Relaxed structures from a DFT study of W on Al's site in ScAl7N8 (Cm)

They can include metastable forms and reference structures, such as a clean host or a free molecule. Learned potentials proposed many of the starting structures, and made any amorphous part.

A periodic cell (Al27N32Sc4W, charge -4, net moment 3 μB), relaxed in DD-RSH-CAM:
64
Lattice="-5.0116 6.3218 5.4805 5.0116 6.3218 -5.4805 -5.0257 6.3218 -5.484" pbc="T T T"
Al -0.029 11.017 -8.155
N -0.642 9.449 -7.355
Al -2.516 9.463 -7.28
Al -2.44 12.642 -7.287
N -0.55 12.642 -7.276
N -3.113 9.478 -5.463
N 2.182 9.566 -5.495
N -3.114 15.806 -5.463
W 0.437 6.32 -5.351
Sc 0.096 9.227 -5.448
Al -5.045 9.489 -5.436
Sc -4.968 12.642 -5.433
N -2.906 12.642 -5.45
Al -5.045 15.795 -5.436
Al 2.475 7.918 -4.567
Al -2.414 11.021 -4.572
N -0.537 11.076 -4.561
Al -2.414 14.264 -4.572
Al -2.646 7.851 -4.518
N -5.57 10.992 -4.464
N -5.57 14.293 -4.464
N -0.865 7.838 -4.356
N -5.599 8.039 -4.426
N -5.599 17.245 -4.426
Al 0.035 4.824 -2.774
Al 0.035 7.817 -2.774
N -3.036 11.026 -2.772
Al 0.049 11.045 -2.791
N -3.036 14.259 -2.772
N -3.159 4.741 -2.658
Al -5.041 7.945 -2.675
N -3.159 7.9 -2.658
Al -4.976 11.071 -2.67
Al -4.976 14.214 -2.67
N 1.967 4.732 -2.64
N 1.967 7.909 -2.64
N -0.542 12.642 -2.089
N -5.664 12.642 -1.963
N -5.654 9.514 -1.875
Al -2.42 12.642 -1.95
Al -2.411 3.186 -1.831
N -0.508 3.162 -1.826
Al -2.525 6.32 -1.808
N -0.635 6.32 -1.841
Al -7.528 9.5 -1.799
Al -2.411 9.454 -1.831
N -0.508 9.479 -1.826
Al -7.517 12.642 -1.799
N -2.443 12.642 -0.113
Al -4.984 6.32 0.045
N -2.829 9.397 -0.015
Sc -4.916 9.736 0.033
N -8.175 12.642 -0.023
Sc -0.292 12.642 -0.021
N -3.028 6.321 0.056
N -5.549 7.886 0.919
Al -2.536 11.045 0.913
Al -2.421 4.744 0.962
Al -2.421 7.897 0.962
Al -7.658 11.112 0.962
N -5.876 11.125 1.125
Al -4.963 7.918 2.689
N -3.076 4.732 2.75
N -3.076 7.909 2.75

A periodic cell (Al27N32Sc4W, charge -3, net moment 4 μB), relaxed in HSE06 with forces of up to 0.12 eV/Å left:
64
Lattice="-5.0116 6.3218 5.4805 5.0116 6.3218 -5.4805 -5.0257 6.3218 -5.484" pbc="T T T"
Al -0.004 11.024 -8.161
N -0.656 9.471 -7.377
Al -2.527 9.466 -7.299
Al -2.45 12.642 -7.302
N -0.549 12.642 -7.292
W 0.413 6.321 -5.47
Sc 0.062 9.261 -5.474
N -3.089 9.478 -5.471
N 2.152 9.537 -5.472
N -2.922 12.642 -5.467
N -3.088 15.806 -5.472
Al -5.014 9.502 -5.439
Sc -4.988 12.642 -5.42
Al -5.012 15.783 -5.439
Al -2.419 11.032 -4.573
N -0.544 11.084 -4.558
Al -2.419 14.253 -4.573
Al -2.609 7.854 -4.515
Al 2.561 7.95 -4.531
N -5.58 10.984 -4.458
N -5.58 14.301 -4.458
N -0.806 7.829 -4.374
N -5.568 8.042 -4.44
N -5.565 17.242 -4.439
Al 0.012 7.833 -2.75
N -3.037 11.029 -2.772
Al 0.027 11.047 -2.783
N -3.037 14.256 -2.771
N -3.132 4.735 -2.655
N 1.945 4.74 -2.691
Al 0.013 4.807 -2.749
Al -5.017 7.938 -2.682
N -3.133 7.907 -2.655
N 1.945 7.901 -2.691
Al -4.978 11.067 -2.658
Al -4.978 14.218 -2.658
N -0.571 12.643 -2.054
N -5.695 12.643 -1.955
N -5.668 9.492 -1.898
Al -2.457 12.642 -1.909
Al -2.42 3.17 -1.82
N -0.513 3.169 -1.813
Al -2.515 6.321 -1.802
N -0.627 6.32 -1.841
Al -7.539 9.497 -1.819
Al -2.421 9.472 -1.819
N -0.513 9.471 -1.813
Al -7.545 12.642 -1.806
Al -4.993 6.32 0.041
N -3.037 6.322 0.048
N -2.864 9.43 0.01
Sc -4.954 9.7 0.006
N -8.153 12.642 -0.01
N -2.5 12.639 -0.017
Sc -0.244 12.642 -0.015
N -5.556 7.878 0.922
Al -2.436 4.746 0.968
Al -2.437 7.897 0.968
Al -2.445 11.012 0.954
Al -7.618 11.109 0.966
N -5.815 11.132 1.107
Al -4.984 7.916 2.697
N -3.097 4.733 2.752
N -3.097 7.908 2.752

A periodic cell (Al27N32Sc4W, charge -3, net moment 2 μB), relaxed in DD-RSH-CAM with forces of up to 0.12 eV/Å left:
64
Lattice="-5.0116 6.3218 5.4805 5.0116 6.3218 -5.4805 -5.0257 6.3218 -5.484" pbc="T T T"
Al -0.005 11.023 -8.16
N -0.661 9.473 -7.373
Al -2.532 9.474 -7.31
Al -2.456 12.643 -7.319
N -0.558 12.642 -7.296
Al -2.53 15.813 -7.307
Sc 0.071 9.244 -5.466
N -3.088 9.48 -5.477
N 2.156 9.552 -5.484
N -2.905 12.642 -5.478
N -3.083 15.808 -5.473
Al -5.019 9.495 -5.422
Sc -4.969 12.642 -5.408
Al -5.014 15.789 -5.421
Al 2.541 7.95 -4.575
Al -2.415 11.029 -4.575
N -0.543 11.086 -4.554
Al -2.414 14.254 -4.575
Al -2.594 7.851 -4.516
N -5.582 10.99 -4.455
N -5.58 14.295 -4.454
N -5.579 8.042 -4.43
N -5.576 17.241 -4.43
N -0.792 7.808 -4.342
N -3.038 11.026 -2.776
Al 0.035 11.056 -2.785
N -3.037 14.258 -2.776
N -3.132 4.735 -2.664
Al -0.022 4.773 -2.699
N 1.911 4.754 -2.721
Al -5.018 7.939 -2.679
N -3.133 7.905 -2.664
Al -0.02 7.868 -2.699
N 1.913 7.891 -2.713
Al -4.978 11.061 -2.658
Al -4.978 14.221 -2.653
N -0.569 12.643 -2.057
N -5.669 9.491 -1.89
N -5.673 12.639 -1.932
Al -2.45 12.642 -1.924
N -0.522 3.147 -1.802
Al -2.428 3.169 -1.822
Al -2.521 6.32 -1.803
N -0.627 6.32 -1.823
Al -2.427 9.47 -1.823
N -0.52 9.494 -1.8
Al -7.537 12.642 -1.796
Al -4.989 6.32 0.035
N -3.033 6.32 0.048
N -2.855 9.407 -0.005
Sc -4.939 9.717 0.016
N -8.151 12.643 -0.008
W -4.585 12.65 -0.015
N -2.469 12.639 -0.039
Sc -0.252 12.642 -0.011
N -5.554 7.878 0.926
Al -2.466 11.008 0.902
Al -2.437 4.746 0.963
Al -2.435 7.892 0.963
Al -7.602 11.117 0.965
N -5.798 11.162 1.134
Al -4.977 7.907 2.695
N -3.09 4.735 2.751
N -3.09 7.905 2.75
